1. La3BeAlS7 (P63), Ga on Be's site, in the growth that favours it most: r2SCAN with HSE06 band edges formation energy with Fermi level at valence band top (charge +1) -2.04 eV, formation energy with Fermi level at valence band top (charge 0) 0.92 eV
2. MgSiAsP (Cc, No. 9), arsenic vacancy, at the allowed chemical potentials that minimize its formation energy: r2SCAN with HSE06 band edges formation energy with Fermi level at valence band top (charge +3) 1.59 eV, formation energy with Fermi level at valence band top (charge +2) 1.75 eV, formation energy with Fermi level at valence band top (charge +1) 1.98 eV, formation energy with Fermi level at valence band top (charge 0) 2.85 eV, formation energy with Fermi level at valence band top (charge -1) 4.06 eV
3. antarcticite (CaCl2·6H2O), (10-10) face, H-terminated, with ClH2 beneath, from the bulk band edges: hybrid DFT (HSE06) ionization energy 7.65 eV
4. ScRe2O6 (11-1) (P21/c, No. 14), O-terminated, with 2 O beneath: DFT (r2SCAN) outer atoms move out from slab middle (O) 0.02 Å
5. CaAgSbTe3 (P21/m, No. 11), calcium-site lanthanum, at the allowed chemical potentials that minimize its formation energy: r2SCAN+rVV10 with HSE06 band edges (remark: further charges may be stable) formation energy with Fermi level in mid gap 0.16 eV
6. Sc2Nb3Si4 (001) (Pnma, No. 62), Sc2Nb2-terminated, with Si beneath: DFT (r2SCAN) outer atoms move out from slab middle (Nb) -0.15 Å, outer atoms move out from slab middle (Sc) -0.24 Å
7. AgAl3As2Te2 (001) (P-4m2, No. 115), terminated by half a layer of Ag, with Te beneath, from the bulk band edges: r2SCAN+rVV10 ionization energy 4.46 eV
8. C8H12Br2O4 (P21/c, No. 14), bromine vacancy: r2SCAN+rVV10 with HSE06 band edges unpaired electrons (charge +1) 0.00, unpaired electrons (charge 0) 1, unpaired electrons (charge -1) 0.00
9. CaNbO4 (110) (P-1, No. 2), O-terminated, with O and CaNb beneath: DFT (r2SCAN) surface energy 0.64 J/m2
10. CoRe2O8 (P-3m1, No. 164): r2SCAN+U+rVV10 layer electron affinity 4.84 eV, layer net moment 3 μB per formula unit, layer thickness between outermost nuclei 6.86 Å, layer strain when freed 0.2 %, layer spacing in the crystal 5.90 Å, shortest contact between layers 3.16 Å
11. Ga0.875Mo0.125N (P63mc, No. 186), configurationally random alloy: DFT (r2SCAN) volume 11.7 Å³/atom
12. Sc6GeS5 (10-1) (C2/m, No. 12), Sc6GeS5-terminated, with Sc6GeS5 beneath: DFT (r2SCAN) surface energy 0.67 J/m2
13. zinc-blende boron nitride, diffusion of interstitial aluminum, q=+3: hybrid DFT (HSE06) migration barrier (in all three dimensions) 2.66 eV
14. NiIrF6 (10-12) (P-31c, No. 163), terminated by 2 F, with 2 F beneath: DFT (r2SCAN) moment within spheres of topmost atoms (Ni) 1.62 μB, moment within spheres of topmost atoms (Ir) 0.52 μB
15. NdMnPO (101) (P4/nmm, No. 129), P-terminated, with MnO beneath, from the bulk band edges: hybrid DFT (HSE06) (remark: 4f levels left out) ionization energy 5.17 eV
16. Sm2CoScO6 (P21/c, No. 14), cobalt vacancy: hybrid DFT (HSE06) (remark: 4f levels left out) transition level above valence band (-2/-3) 1.00 eV, transition level below conduction band (-2/-3) 3.30 eV